First-principles data

DFT (r2SCAN) gives the (10-10) facet of MgGdAg [P-62m] (13.2 Å film) (remark: not the ground state; doubtful: the result may have an error that comes from the set-up or the analysis) a highest spin moment of any atom of 7.547 Bohr magnetons. CAM-B3LYP predicts that the point defect Mo_Li (q = 0) in Li₂MoOF₅ [Cm] (27-atom cell) (remark: doubtful: differences from other cells or methods may come from unequal k-meshes, smearings or other settings) has a highest spin moment of any atom of 1.773 Bohr magnetons. DD-RSH-CAM predicts that the point defect Ta_Ge in rutile GeO₂ [P4₂/mnm] (1 in 8) (remark: doubtful: differences from other cells or methods may come from unequal k-meshes, smearings or other settings) has a highest spin moment of any atom of 0.467 Bohr magnetons. HSE03 predicts that FePt₂Ni [P4/mmm] has a highest spin moment of any atom of 3.718 Bohr magnetons. DFT-PBEsol gives the point defect Se_Ga in wolframite-type GaTaO₄ [P2/c] (1 in 4) (remark: doubtful: differences from other cells or methods may come from unequal k-meshes, smearings or other settings) a highest spin moment of any atom of 0.251 Bohr magnetons. HISS gives the (100) facet of orthorhombic GdNiO₃ (10.9 Å film) a highest spin moment of any atom of 6.938 Bohr magnetons. r²SCAN+rVV10 gives the point defect O_F in perovskite KFeF₃ (16.7% O) (remark: doubtful: the result may have an error that comes from the set-up or the analysis) a highest spin moment of any atom of 3.748 Bohr magnetons. DFT-PBEsol gives a (110)-oriented film of Ta₄WMo (about 9 Å thick, with Cr for the outermost W) (remark: doubtful) a highest spin moment of any atom of 0.242 Bohr magnetons. DFT (r2SCAN) gives Li₂FeBr₄ [Cmmm] a highest spin moment of any atom of 3.626 Bohr magnetons. DFT (r2SCAN) gives Nb substituting for Al (site 3 of 3) in Al4CO4 [Cmc21] (4.17% Nb) (remark: doubtful: differences from other cells or methods may come from unequal k-meshes, smearings or other settings) a highest spin moment of any atom of 0.880 Bohr magnetons. HISS gives NiTi₂O₅ [Cmcm] a highest spin moment of any atom of 1.759 Bohr magnetons. hybrid DFT (HSE06) predicts that the point defect Mn_Ru in RuO₂ [P4₂/mnm] (1 in 8) has a highest spin moment of any atom of 2.798 Bohr magnetons.